Computed values

rev-vdW-DF2//r²SCAN+rVV10 gives the reaction [C2H3O2]* + WCl5 → Cl* + [C2H3O2]WCl4 at a full inhibitor layer of acetic acid (bound by AcOH + NH2* → C2H3O2* + NH3; 4.3 per nm²), less one molecule per cell, on a-Si3N4 surface bearing 4.3 NH2 groups and 4.3 NH groups per nm² (slab cell with a surface area of 1.16 nm²) (remark: not checked against measurements; its edge-sharing tetrahedra may be unusually reactive; one patch of a glass that a learned potential made; the slab has a lower form) an apparent activation energy relative to the separated reactants of 0.79 eV, an activation energy E_a referenced to the adsorbed state of 1.90 eV, a reaction energy with the products still adsorbed, referenced to the separated reactants of -0.48 eV and a net reaction energy with reactants and products at infinite separation of -0.24 eV.

optB88-vdW//r²SCAN+rVV10 gives the reaction O-[C5H13O2Si]* + HfCp(NMe2)3 → O-Hf(C5H5)(NMe2)2* + [C5H13O2Si]NMe2 (HfCp(NMe2)3 = (cyclopentadienyl)tris(dimethylamido)hafnium) at a full inhibitor layer of trimethoxy(propyl)silane (bound by Si(nPr)(OMe)3 + H* → SiC5H13O2* + CH4O; 2.8 per nm²) on amorphous SiO2 with 4.1 OH/nm² (slab cell with a surface area of 1.45 nm²) (remark: not checked against measurements; from a constrained structure, not a true saddle; one patch of a glass that a learned potential made; the slab has a lower form) an apparent activation energy relative to the separated reactants of 3.47 eV and an activation energy E_a referenced to the adsorbed state of 4.42 eV.

r²SCAN+rVV10 gives the reaction [C3H9OSi]* + Hf(NMe2)4 → NMe2* + [C3H9OSi]Hf(NMe2)3* (Hf(NMe2)4 = tetrakis(dimethylamido)hafnium) at a full inhibitor layer of methoxytrimethylsilane (bound by SiMe3(OMe) → SiC4H11O* + ½ H2; 2.5 per nm²) on bare Ru(0001) slab (slab cell with a surface area of 1.57 nm²) (remark: not checked against measurements; from a constrained structure, not a true saddle) an apparent activation energy relative to the separated reactants of 0.45 eV and an activation energy E_a referenced to the adsorbed state of 1.19 eV.

r²SCAN+rVV10 gives the reaction [C4H9S]* + Hf(NEtMe)4 → NEtMe* + [C4H9S]Hf(NEtMe)3 (Hf(NEtMe)4 = tetrakis(ethylmethylamido)hafnium) at a full inhibitor layer of butanethiol (bound by BuSH + OH* → C4H9S* + H2O; 3.3 per nm²), less one molecule per cell, on amorphous HfO2 with 6.7 OH per nm² (1.19 nm² cell) (remark: not checked against measurements; an unconfirmed saddle; one patch of a glass that a learned potential made) an apparent activation energy relative to the separated reactants of 0.36 eV and an activation energy E_a referenced to the adsorbed state of 1.50 eV.

rev-vdW-DF2 on r²SCAN+rVV10 geometries predicts that the reaction Si-OH + H2O → Si-OH + H2O of one molecule with one Si-OH bond in amorphous SiO2 (OH/Si = 1/6, modeled as Si36O75H6) (for cleavage of one 1.62 Å bond chosen for its low final-state energy, with attack on Si bound to 4 O and the leaving-group O joining 1 H and 1 Si at 116°) (remark: barely checked against measurements; the glass is a bond-switching model; probably about 0.2 eV too low, to judge by coupled cluster on molecules; leaves out any barrier to the bond's final parting) has an energy of the transition state with respect to the separated reactants (free molecule and glass) of 0.78 eV and an E_TS − E(lowest state of the molecule beside the bond) of 0.81 eV.

optB88-vdW//r²SCAN+rVV10 predicts that the reaction [C2H5O]* + Mo(NtBu)2(NMe2)2 → NMe2* + [C2H5O]Mo(NtBu)2(NMe2) (Mo(NtBu)2(NMe2)2 = bis(tert-butylimido)bis(dimethylamido)molybdenum) at a full inhibitor layer of ethanol (bound by EtOH + OH* → C2H5O* + H2O; 5.4 per nm²) on amorphous Al2O3 with 7.2 OH/nm² (slab cell with a surface area of 1.11 nm²) (remark: not checked against measurements; from a constrained structure, not a true saddle; one patch of a glass that a learned potential made; the constraint may raise the top; the products lie above the transition state; the slab has a lower form) has an apparent activation energy relative to the separated reactants of 0.70 eV.

optB88-vdW//r²SCAN+rVV10 predicts that the reaction Hf(NMe2)4 → C8H23HfN4* + H* (by C-H scission; Hf(NMe2)4 = tetrakis(dimethylamido)hafnium) at a full inhibitor layer of 1-hexyne (bound by BuCCH → C6H9* + ½ H2; 6.1 per nm²), less one molecule per cell, on bare Cu(111) slab (slab cell with a surface area of 1.48 nm²) (remark: not checked against measurements; a surface atom is drawn up, over an unknown barrier; from a constrained structure, not a true saddle) has an apparent activation energy relative to the separated reactants of 2.75 eV and an activation energy E_a referenced to the adsorbed state of 3.85 eV.

rev-vdW-DF2//r²SCAN+rVV10 gives the reaction HfCp(OMe)3 → C8H13HfO3* + H* (by C-H scission; HfCp(OMe)3 = (cyclopentadienyl)trimethoxohafnium) at a full inhibitor layer of acetic acid (bound by AcOH → C2H3O2* + ½ H2; 7.4 per nm²) on bare W(110) slab (slab cell with a surface area of 1.48 nm²) (remark: not checked against measurements; the inhibitors move aside, over an unknown barrier) an apparent activation energy relative to the separated reactants of 2.62 eV, an activation energy E_a referenced to the adsorbed state of 3.09 eV, a shift of the transition-state energy by the inhibitor, inhibited less uninhibited surface, each at its best site of 5.29 eV and a reaction energy with the products still adsorbed, referenced to the separated reactants of 2.17 eV.

r²SCAN+rVV10 gives the reaction Hf-O + H2O → Hf-OH + H-O of one molecule with one Hf-O bond in non-crystalline HfSiO4 (attack at Hf with 6 O nearest neighbors, breaking a typical 1.98 Å bond to O, which has 1 Si and 1 Hf as neighbors and a bond angle of 134°) (remark: barely checked against measurements; a learned potential made the glass; other bonds change too; probably about 0.2 eV too low, to judge by coupled cluster on molecules; the search is unsure in glasses with a metal; the attacked bond doesn't fully break) an energy of the transition state with respect to the separated reactants (free molecule and glass) of 0.41 eV.

rev-vdW-DF2 on r²SCAN+rVV10 geometries predicts that the reaction Si-O + HF → Si-F + H-O of one molecule with one Si-O bond in amorphous SiOₓ with x = 1.5 (modelled as Si44O66) (at one 1.63 Å bond picked as typical, with the attacked Si bonded to 3 O and 1 Si, and the leaving O to 2 Si at an angle of 146° to the bond) (remark: barely checked against measurements; the glass is a bond-switching model; probably about 0.2 eV too low, to judge by coupled cluster on molecules) has an energy of the transition state with respect to the separated reactants (free molecule and glass) of 1.10 eV and an E_TS − E(lowest state of the molecule beside the bond) of 1.45 eV.

rev-vdW-DF2//r²SCAN+rVV10 predicts that the reaction HfCl4 → HfCl4* (between the inhibitors) at a full inhibitor layer of trimethoxy(propyl)silane (bound by Si(nPr)(OMe)3 → SiC5H13O2* + CH2O* + ½ H2; 2.0 per nm²), less one molecule per cell, on bare Mo(110) slab (slab cell with a surface area of 1.54 nm²) (remark: not checked against measurements; the top may be a constrained point on the way into the layer) has an apparent activation energy relative to the separated reactants of -0.58 eV and an activation energy E_a referenced to the adsorbed state of 1.81 eV.

PBE0-D3(BJ) on r²SCAN+rVV10 geometries predicts that the reaction Si-H + HCl → Si-Cl + H2 of one molecule with one Si-H bond in a-SiC:H with 42 at.% H (modeled as Si40C44H60) (one bond (1.48 Å) selected as representative, nearest neighbors of the attacked Si: H 1.48 Å, C 1.92 Å, C 1.93 Å, C 2.03 Å, leaving H bonded to 1 Si) (remark: barely checked against measurements; the glass is a bond-switching model; probably about 0.2 eV too low, to judge by coupled cluster on molecules) has an energy of the transition state with respect to the separated reactants (free molecule and glass) of 1.72 eV and an E_TS − E(lowest state of the molecule beside the bond) of 1.55 eV.

ωB97M-V//r²SCAN+rVV10 with a CCSD(T) cluster correction predicts that the reaction Si-H* + Ge2H6 → Si-GeH2(GeH3)* + H2 on 2×1-reconstructed Si(100) with both atoms of each dimer terminated by one H apiece (slab cell with a surface area of 1.18 nm²) (remark: r2SCAN+rVV10 missed its lab check on barriers) has an apparent activation energy relative to the separated reactants of 2.37 eV.

optB88-vdW//r²SCAN+rVV10 gives the reaction HfCl4 → HfCl3* + Cl* at a full inhibitor layer of ethanol (bound by EtOH → C2H5O* + ½ H2; 4.2 per nm²), less one molecule per cell, on bare Pt(111) slab (slab cell with a surface area of 1.67 nm²) (remark: not checked against measurements; a lower path may exist; from a constrained structure, not a true saddle; the inhibitors move aside, over an unknown barrier) an apparent activation energy relative to the separated reactants of -0.83 eV, an activation energy E_a referenced to the adsorbed state of 0.79 eV and a shift of the transition-state energy by the inhibitor, inhibited less uninhibited surface, each at its best site of 0.40 eV.

r²SCAN+rVV10 predicts that the reaction Si-C + HCl → Si-Cl + H-C of one molecule with one Si-C bond in hydrogenated amorphous SiCN with 39 atomic percent hydrogen (simulated as Si36N22C28H54) (mean of representative bonds, n = 2) (remark: barely checked against measurements; the glass is a bond-switching model; probably about 0.2 eV too low, to judge by coupled cluster on molecules; many such bonds gave no path; the molecule may have easier ways to react) has an energy of the transition state with respect to the separated reactants (free molecule and glass) of 1.92 eV and an E_TS − E(lowest state of the molecule beside the bond) of 2.22 eV.

ωB97M-V//r²SCAN+rVV10 gives the reaction [C4H12NSi]* + Ru(tmm)(CO)3 → [C4H12NSi]Ru(tmm)(CO)2* + CO (Ru(tmm)(CO)3 = tricarbonyl(trimethylenemethane)ruthenium) at a full inhibitor layer of bis(dimethylamino)dimethylsilane (bound by SiMe2(NMe2)2 + H* → SiC4H12N* + C2H7N; 3.1 per nm²), less one molecule per cell, on amorphous Ta2O5 with 4.7 OH per nm² (1.27 nm² cell) (remark: not checked against measurements; an unconfirmed saddle; one patch of a glass that a learned potential made; the slab has a lower form) an apparent activation energy relative to the separated reactants of 1.34 eV and an activation energy E_a referenced to the adsorbed state of 1.90 eV.

rev-vdW-DF2//r²SCAN+rVV10 gives the reaction O-[C6H11]* + HfCl4 → O-HfCl3* + [C6H11]Cl at a full inhibitor layer of 3-hexyne (bound by hexyne + H* → C6H11*; 2.7 per nm²), less one molecule per cell, on amorphous TiO2 with 4.1 OH/nm² (slab cell with a surface area of 1.46 nm²) (remark: not checked against measurements; from a constrained structure, not a true saddle; one patch of a glass that a learned potential made) an apparent activation energy relative to the separated reactants of 0.17 eV and an activation energy E_a referenced to the adsorbed state of 2.07 eV.

r²SCAN on r²SCAN+rVV10 geometries predicts that the reaction Si-H + H2 → Si-H + H2 of one molecule with one Si-H bond in a-SiN:H with 20 at.% H (Si44N62H26 model) (local environment of one 1.49 Å bond selected for an energetically low transition state: target Si linked to 1 H and 3 N, outgoing H to 1 Si) (remark: barely checked against measurements; the glass is a bond-switching model; other bonds change too; probably about 0.2 eV too low, to judge by coupled cluster on molecules) has an energy of the transition state with respect to the separated reactants (free molecule and glass) of 2.18 eV and an E_TS − E(lowest state of the molecule beside the bond) of 2.12 eV.

r²SCAN+rVV10 predicts that the reaction Si-CH3 + NH3 → Si-NH2 + CH4 of one molecule with one Si-CH3 bond in carbon-doped oxide (SiCOH) with one CH3 for every three Si (amorphous Si30C10O55H30 model) (mean of representative bonds, n = 3) (remark: barely checked against measurements; the glass is a bond-switching model; probably about 0.2 eV too low, to judge by coupled cluster on molecules) has an energy of the transition state with respect to the separated reactants (free molecule and glass) of 2.10 eV and an E_TS − E(lowest state of the molecule beside the bond) of 2.46 eV.

rev-vdW-DF2 on r²SCAN+rVV10 geometries gives the reaction Ta-N + H2O → Ta-OH + H-N of one molecule with one Ta-N bond in amorphous Ta3N5 (at one 2.06 Å bond picked for a low transition state, with the attacked Ta bonded to 6 N, and the leaving N to 3 Ta at angles of 103° and 119° to the bond) (remark: barely checked against measurements; a learned potential made the glass; other bonds change too; probably about 0.2 eV too low, to judge by coupled cluster on molecules; the search is unsure in glasses with a metal; the attacked bond doesn't fully break) an energy of the transition state with respect to the separated reactants (free molecule and glass) of -0.16 eV.